Computed values

## rhombohedral double perovskite Ba2LaIrO6, F substituting for O, sublattice concentration 1/18
SevenNet-l3i5 (machine-learned potential) results
energy of substitution: -1.35 eV

## KAuC2 (P4/mmm), (110) face, 12.0 Å slab
r2SCAN results
computed Eg: 2.10 eV

## weberite-type MgAg2InF7, Tl substituting for In, sublattice concentration 1/4
MACE-MPA-0 (machine-learned potential) results
energy of substitution: 2.71 eV

## NbSi7N8O4 (P1), far pair
PBEsol results
total spin moment per cell: 2 Bohr magnetons
largest local magnetic moment (spin contribution): 0.452 Bohr magnetons
defect–defect interaction energy (negative if attractive): -0.406 eV

## LaHfAu2Ga2 (Amm2), neutral Hf-on-Ga antisite, 24-atom cell
HISS results
density of states within about 0.4 eV of the Fermi energy: 0.447 states/eV per atom

## SrPdNiGa5 (Imm2), (010) face, 17.8 Å slab
PBEsol results
surface energy γ: 1.18 J m⁻²

## Ta4AlS8 (F-43m), vanadium substituting for Ta, 6.25% V-doped
HSE06 results
remark: doubtful: the cells may differ in a second way, such as a distortion that only some of them made, so their differences needn't come from the stated change
density of states within about 0.4 eV of the Fermi energy: 0.201 states/eV per atom

## CaPd2Sb (Pnma)
HSE06 results
density of states within about 0.4 eV of the Fermi energy: 0.234 states/eV per atom